First-principles data

| Crystal | Symmetry | Case | Functional | out-of-plane strain ε$_{⊥}$ for the (001) orientation [%] |
|---|---|---|---|---|
| rutile (TiO$_{2}$) | - | +2.4% isotropic strain within the (001) plane | DFT (PBEsol) | -1.383 |
| tetragonal KNi$_{2}$Se$_{2}$ | I4/mmm | +1.6% isotropic strain within the (001) plane | DFT (PBEsol) | -2.259 |
| tetragonal Co$_{2}$ZrSi$_{2}$ | I4/mmm | +2% isotropic strain within the (001) plane | DFT (PBEsol) | -1.573 |
| tetragonal La$_{2}$ScAlO$_{6}$ | I4/m | +1% isotropic strain within the (001) plane | DFT (r2SCAN) | -0.631 |
| tetragonal PbSnO$_{3}$ | I4/m | -3% isotropic strain within the (001) plane | DFT (PBEsol) | 2.081 |
| YSc2InN4 | I-4m2 | +1.5% biaxial strain in the (001) plane | DFT (r2SCAN) | -0.983 |
| tetragonal TiCoCuAl | P4mm | +1.6% isotropic strain within the (001) plane | DFT (PBEsol) | -1.916 |
| tetragonal MnFeNi$_{6}$ | P4/mmm | -2% isotropic strain within the (001) plane | DFT (PBEsol) | 2.163 |